Formula  Symmetry  Functional  Formation enthalpy [eV/atom]  expt.
antifluorite K2O  Fm-3m, no. 225  r2SCAN+rVV10  -1.22  formation enthalpy -86 kcal/mol (298 K)
CsDyCdSe3  Cmcm, no. 63  vdW-DF2  -1.41  -